Simulation summary

With RPBE on rescaled PBEsol geometries, we obtain for the surface step with line direction [-12-10] on the (10-10) plane of hexagonal cobalt (space group #194) ((20-21) vicinal slab, no reconstruction, step height 1 layer, terrace width 7.9 Å, short first interlayer spacing on the terrace, second-lowest-energy step-edge termination (PBEsol), minimum coordination number 6 at Co) (remark: the same calculation in r2SCAN+rVV10 missed its lab check) a step formation energy per period of 552 meV and a step formation energy per length of 219.7 meV/Å.
With RPBE on rescaled PBEsol geometries, we obtain for the surface step with line direction [001] on the (110) plane of tungsten disilicide (C11b structure, unreconstructed, monolayer step, from the vicinal (320) surface with 11.3 Å terraces) (remark: the same calculation in r2SCAN+rVV10 missed its lab check) a step formation energy per period of 847 meV and a step formation energy per length of 107.4 meV/Å.